{"formula": "CrFCl2", "sg": "#71", "xc": "GW (G₀W₀@r2SCAN)", "calculated largest gap near E_F [eV]": 4.294, "calculated HOMO-LUMO energy gap ΔE_HL [eV]": 4.294}
{"formula": "HfCo6Ga5", "sg": "#65", "case": "(010) facet, 6.1 Å thick", "xc": "DFT-r2SCAN", "remark": "doubtful", "avg. NN distance r_NN [Å]": 2.502, "slab thickness between the outermost nuclei [Å]": 4.403, "shortest interatomic distance d_min [Å]": 2.454}
{"formula": "HfPt3Se8", "sg": "#164", "xc": "HSE06+D3(BJ)", "average DOS within approximately ±0.4 eV of the Fermi level [states/eV per atom]": 0.072}
{"formula": "Sc2ZnAl2", "sg": "P4/mbm", "case": "(100) surface, 9.8 Å film", "xc": "DFT-r2SCAN", "vacuum work function [eV]": 3.53}